Calculations on Pb2SnHf3O9 (P4/mmm, tetragonal) with DFT (LDA) yield a calculated Eg^dir of 2.119 eV.